Simulation summary

optB88-vdW run on ZrTiSe2Te2 in Pm, monoclinic, on the lattice of TiPtSe2Te2 finished: computed bandgap = 0.0 eV
HSE run on ZrVSe4, sheet finished: computed bandgap = 0.0 eV